Calculated properties

r2SCAN with HSE06's shift gives a-Sb-Te-Se (31 at.% Te and 28 at.% Se, balance Sb) (remark: a learned potential made the glass; this method failed a lab check: Tauc gap, between like materials) a calculated Tauc gap of 0.873 eV.

r2SCAN with HSE06's shift predicts that amorphous aluminum silicon oxide (Al0.75Si0.25O1.625) (remark: a learned potential made the glass) has a calculated Tauc gap of 5.826 eV and a refractive index at 633 nm of 1.643.

r2SCAN with HSE06's shift gives a-(Si0.37Hf0.36Zr0.27)O2 (remark: a learned potential made the glass) a calculated Tauc gap of 5.379 eV and a refractive index at 633 nm of 1.904.

r2SCAN with HSE06's shift gives amorphous aluminum zirconium hafnium oxide (Al0.51Zr0.29Hf0.2O1.745) (remark: a learned potential made the glass) a calculated Tauc gap of 5.388 eV and a refractive index at 633 nm of 1.948.

r2SCAN with HSE06's shift predicts that amorphous Si21S58Se21 (remark: a learned potential made the glass; this method failed a lab check: Tauc gap, between like materials) has a calculated Tauc gap of 2.315 eV.

r2SCAN with HSE06's shift gives a-Sb-Se-Si (38 at.% Se and 22 at.% Si, balance Sb) (remark: a learned potential made the glass; this method failed a lab check: Tauc gap, between like materials) a calculated Tauc gap of 0.766 eV.

r2SCAN with HSE06's shift gives a-Se-S-Ge (35 at.% S and 26 at.% Ge, balance Se) (remark: a learned potential made the glass; this method failed a lab check: Tauc gap, between like materials) a calculated Tauc gap of 2.085 eV.

r2SCAN with HSE06's shift predicts that a-Nb-Bi-O (cation ratio Nb:Bi = 92:8) (remark: a learned potential made the glass) has a calculated Tauc gap of 4.158 eV.